Simulation summary

formula & space group & functional & calculated band gap by G0W0, as the ionisation rates use it [eV] & holes' onset of fast impact ionisation by G0W0 [eV] & lifetime of electrons 15 eV above the conduction bottom by G0W0 [fs] \\
\hline
trigonal SrAs2O6 & P-31m & G0W0@r2SCAN & 6.56 & 8.5 & 4.02 \\